compound; symmetry; case; theory; remark; result
polar o-HfO2 co-doped on the cation sublattice with Y (12.5%) and Ta (12.5%); -; zero stress, one Hf24Y4Ta4O64 special quasirandom structure (SQS); DFT-HSE06; not checked against measurements; "lattice constant a 5.262 Å; lattice constant b 5.054 Å; lattice constant c 5.085 Å"
gas-phase reaction WO2(NEt2)2 → WO2(NEt2) + NEt2; -; -; a collision-limit estimate on ωB97M-V//PBE0-D3(BJ); not checked against measurements; "log10 of an upper bound on the high-pressure rate constant in s⁻¹ (200 °C) -19.0; log10 of an upper bound on the high-pressure rate constant in s⁻¹ (300 °C) -12.0; log10 of an upper bound on the high-pressure rate constant in s⁻¹ (400 °C) -7.2"
deposition of NiSi2(s) from Ni(CH2CHCH2)2(g) and 2/3 Si3H8(g), releasing 2 CH3CHCH2(g) and 5/3 H2(g); -; -; optB88-vdW//rev-vdW-DF2; this method missed its lab check, putting depositions too far uphill; "electronic reaction energy -2.91 eV; reaction free energy with each gas at 1 bar (200 °C) -3.95 eV; reaction free energy with each gas at 1 bar (300 °C) -4.18 eV; reaction free energy with each gas at 1 bar (400 °C) -4.41 eV"
zinc blende AlN with Sc on 41.7% of the cation sites; -; stress-free, one quasi-random Al28Sc20N48 cell; DFT-r2SCAN; not checked against measurements; energy relative to the wurtzite phase 41.7 meV per formula unit
SF6 adsorbed on the clean InP(110) surface; -; coverage 0.68 per nm², reacted: split into SF3 (unbound), 2 × F (on In) and F (on P), 3 S-F bonds opened; HSE06-D3//r2SCAN+rVV10; "the same calculation in r2SCAN+rVV10 missed its lab check; other products may be lower"; reactive adsorption energy from the gas (negative if exothermic) -2.42 eV
non-crystalline InGaZnO4; -; "O atom (bonded to 2 Ga and 1 Zn; to 2 Ga and 2 Zn without the defect; 2.70 Å from the defect) at an O vacancy holding one H (charge +1; as H on metal; the missing O was bonded to 1 In and 2 Ga; nearest metals Ga at 1.9 Å, Ga at 2.1 Å, In at 2.3 Å, Zn at 2.8 Å and Zn at 3.1 Å)"; HSE06 on r2SCAN geometries; "such values missed their lab check; a learned potential made the glass; includes a lasting rearrangement of the glass"; quadrupole coupling C_Q of ¹⁷O 4.50 MHz
the reaction Al(iPr-amd)(C2H5)* → Al(C2H5)* + iPr-amd* on Al/Ni-terminated NiAl(110); -; iPr-amd: N,N'-diisopropylacetamidinate; r2SCAN+rVV10//rev-vdW-DF2; this method puts whole depositions too far uphill; reaction energy (each species adsorbed separately) 0.40 eV
Ir(111) (clean surface); -; "N atom (bonded to 2 C and Zr, and to Ir of the surface; one of 2 alike) of intact adsorbed Zr(NMe2)4, 0.98 nm⁻² coverage"; PBEsol ΔSCF on r2SCAN+rVV10 geometries; its lab check passed, but had no case like this; core-level N 1s binding energy (from the Fermi level, calibrated to one measured line) 398.15 eV
*NbH2 → *NbH + *H on NbSi2(10-12) (Si-terminated); -; -; optB88-vdW//rev-vdW-DF2; "the same calculation in rev-vdW-DF2 missed its lab check; the surface itself rearranges"; activation barrier from the adsorbed reactant 0.47 eV
SiO2 (amorphous, dried, strained and exposed Si, free OH: 1.4/nm²); -; "surface O atom (bonded to Si, and to Ta of the adsorbate; 1.1 Å below the adsorbate-free surface's top heavy atom) beside reacted TaCl5 (inserted into a surface Si-O bond), 0.69 nm⁻² coverage"; r2SCAN ΔSCF on r2SCAN+rVV10 geometries; "its lab check passed, but had no case like this; one small patch, and a learned potential made the glass; the surface is metastable, as it has a lower form; other products may be lower"; "core-level O 1s binding energy (from the vacuum level of the adsorbate-free surface, calibrated to one measured line) 537.22 eV; core-level O 1s binding-energy shift (relative to the substrate's own line) -0.95 eV; initial-state part of the O 1s shift (relative to the substrate's own line) 0.06 eV; final-state (screening) part of the O 1s shift (relative to the substrate's own line) -1.01 eV"
3C-carborundum; F-43m; Mg on the Si site (Mg_Si), charge state -2, free-carrier scattering neglected, defect concentration 1 × 10²⁰ cm⁻³; HSE06 (partly with r2SCAN force constants) + T-matrix and Boltzmann transport; "the same calculation in r2SCAN missed its lab check on dopants that give free carriers; the defect's scattering is probably a little low"; "mean phonon-defect scattering rate (2 THz) 0.068 ns⁻¹; mean phonon-defect scattering rate (3 THz) 0.33 ns⁻¹; mean phonon-defect scattering rate (4 THz) 1.2 ns⁻¹; mean phonon-defect scattering rate (6 THz) 13 ns⁻¹; mean phonon-defect scattering rate (8 THz) 98 ns⁻¹; mean phonon-defect scattering rate (12 THz) 55 ns⁻¹"
H-covered InP(001)-2×2; -; neutral Sb atom on P's site, one H on each dimer, 1.39 nm² cell; rev-vdW-DF2//r2SCAN+rVV10; r2SCAN+rVV10 missed its lab check; "segregation energy from the ninth atomic layer to the top atomic layer (a covered site) (negative if favourable) -0.01 eV; segregation energy from the ninth atomic layer to the top atomic layer (a threefold site next to one anion) (negative if favourable) -0.71 eV; segregation energy from the ninth atomic layer to the third atomic layer (negative if favourable) -0.45 eV; segregation energy from the ninth atomic layer to the fifth atomic layer (negative if favourable) -0.04 eV; segregation energy from the ninth atomic layer to the seventh atomic layer (negative if favourable) -0.09 eV"
amorphous In-Ga-Zn oxide (In:Ga:Zn = 1:1:2); -; "O atom (bonded to 1 In and 2 Zn; 3.55 Å from the defect) at interstitial H (charge -1; as a hydroxyl; nearest metals In at 2.5 Å, In at 2.6 Å, Zn at 2.6 Å, Zn at 2.8 Å and In at 2.9 Å)"; DFT-r2SCAN; "such values missed their lab check; a learned potential made the glass; metals trap two of the electrons, and in HSE06 such forms are almost never as stable as charge +1"; "quadrupole coupling C_Q of ¹⁷O -1.98 MHz; field-gradient asymmetry η 0.10"
wurtzite aluminium nitride; -; vanadium on the Al site, neutral defect with 2 unpaired electrons; PBEsol (partly with r2SCAN force constants) + T-matrix; "not checked against measurements; leaves out scattering by the defect's spin or reorientation"; resonant phonon-scattering frequency 4.1 THz
fluorine-terminated TiN(111) with fluorine on every site that the next nitrogen layer would occupy; -; reaction F* + BuSH → SBu* + HF (BuSH = butanethiol), simulation cell cross-section 0.93 nm²; RPBE//r2SCAN+rVV10; not checked against measurements; "reaction energy (from the separated reactants to the adsorbed products) 0.43 eV; reaction energy (from the separated reactants to the separated products) 0.53 eV; desorption energy of the gaseous product 0.10 eV"
sapphire (aluminum(III) oxide); -; diffusion of interstitial H, path: the lowest for long-range travel, charge -1; DFT-HSE06; not checked against measurements; "lowest principal value of the saddle's elastic dipole less the ground state's orientation average (positive if it expands the crystal) -8.2 eV; middle principal value of the saddle's elastic dipole less the ground state's orientation average (positive if it expands the crystal) 8.1 eV; highest principal value of the saddle's elastic dipole less the ground state's orientation average (positive if it expands the crystal) 10.5 eV"
5-layer stack of MoS2 in AbA BcB CaC BcB AbA stacking; -; bottom-up stacking notation, uppercase anions; DFT (LDA); "not checked against measurements; the LDA lacks long-range dispersion"; interlayer binding energy (per interface) 12.60 meV/Å²
V_O near the interface of orthorhombic Hf0.5Zr0.5O2 with its (100) face on amorphous SiO2; -; 3.0 Å into the orthorhombic Hf0.5Zr0.5O2 from interface 1, total charge +1, reaction: H in the O vacancy → the vacancy + H on a nearby anion; DFT-r2SCAN; "one path at one site in one model; not checked against measurements"; "forward barrier 3.03 eV; reverse barrier 1.10 eV; reaction energy (final less initial state) 1.94 eV"
a-InZnO (In:Zn = 1:1); -; "Zn atom (bonded to 4 O; 3.14 Å from the defect) at an O vacancy (charge +2; the missing O was bonded to 2 In and 2 Zn; nearest metals Zn at 2.1 Å, In at 2.3 Å, In at 2.5 Å, Zn at 3.0 Å and Zn at 3.1 Å)"; DFT-r2SCAN; "such values missed their lab check; a learned potential made the glass"; "quadrupole coupling C_Q of ⁶⁷Zn 30.6 MHz; field-gradient asymmetry η 0.30"
cyclo[CCHCHCCHCH] adsorbed on W(110); -; -; rev-vdW-DF2; -; "net Bader charge on the adsorbate -1.57 e; work function change on adsorption (one adsorbate per 1.14 nm²) -0.47 eV; highest harmonic wavenumber of the adsorbate 3057 cm-1"
Al-doped 3C-SiC (F-43m, 7.6×10²⁰ cm⁻³, 1.56% of Si sites substituted); -; non-SOC calculation, ordered array of neutral impurities, host at its undoped r2SCAN lattice constants; TASK on r2SCAN geometries; not checked against measurements; "shift of the valence band edge on doping (aligned at the host's cores) 0.069 eV; spectral weight kept by the valence band edge 91 %; share of the valence band edge on Al 1.6 %; shift of the conduction band edge on doping (aligned at the host's cores) 0.041 eV; spectral weight kept by the conduction band edge 100 %; share of the conduction band edge on Al 0.7 %"
gaseous [SnF4]2; -; -; PBE0-D3(BJ); -; "shortest Sn-F distance (centre to ligand) 1.876 Å; longest Sn-F distance (centre to ligand) 2.155 Å; intrinsic atomic orbital charge on the central Sn 2.21 e; Bader charge on the central Sn 2.76 e; distance between the two central atoms 3.407 Å"
reaction Ru(Me-amd)2(CO)2(g) + 2 H2O(g) → Ru(s) + 2 CH3NC(CH3)NCH2(g) + 2 CO2(g) + 3 H2(g); -; Me-amd: N,N'-dimethylacetamidinate; CCSD(T) with measured sublimation enthalpies; -; reaction enthalpy at 298 K 2.78 eV
amorphous In-Ga oxide (In:Ga = 3:1); -; "O atom (of a hydroxyl; neighbours In at 2.18 Å (which has 6 O), In at 2.23 Å (6 O), In at 2.30 Å (5 O); H at 0.994 Å; 0.99 Å from the defect) at interstitial H (charge -1; as a hydroxyl; nearest metals In at 2.7 Å, In at 2.7 Å, In at 2.7 Å, In at 2.8 Å and In at 2.9 Å)"; DFT-r2SCAN; "not checked against measurements; a learned potential made the glass; it may ionize in a larger cell; metals trap two of the electrons, and in HSE06 such forms are almost never as stable as charge +1; without the cell's charged background, about 0.2 eV higher per unit of positive charge; with the core hole its sign may differ"; "initial-state O 1s binding-energy shift (relative to its element's mean in the defect-free film) 0.54 eV; initial-state O 1s binding-energy shift (relative to the same atom without the defect) 0.42 eV"